amorphous InGaZnO4 (cooled at 270 K/ps), O atom (bonded to 2 In and 2 Zn; 2.87 Å from the defect) at interstitial H (charge -1; as a hydroxyl; nearest metals Zn at 2.6 Å, In at 2.7 Å, In at 2.7 Å, In at 2.7 Å and In at 2.9 Å) by r2SCAN (remark: such values missed their lab check; a learned potential made the glass; it may ionize in a larger cell; metals trap two of the electrons, and in HSE06 such forms are almost never as stable as charge +1) -> ¹⁷O NMR quadrupolar coupling parameter C_Q -1.73 MHz, electric field gradient asymmetry parameter 0.38